Formula	System	Method	Remark	log10 of the uptake rate ratio of W(110) to SiO$_2$ at 150 °C	log10 of the uptake rate ratio of W(110) to SiO$_2$ at 250 °C	log10 of the uptake rate ratio of W(110) to SiO$_2$ at 350 °C
pristine W(110) compared to a-SiO$_2$ with a surface OH density of 4.1 per nm²	initial uptake of triethylaluminium with no inhibitor, precursor at 10 Pa	transition-state theory on rev-vdW-DF2//r2SCAN+rVV10 (no better than guessing on published processes)	this method missed its lab check on sticking probabilities; first steps on ideal surfaces, not a film's selectivity; one patch of a glass that a learned potential made; the slab has a lower form; this approach missed its lab check on selectivity; uptake on W(110) may be too high	0.0	0.0	0.1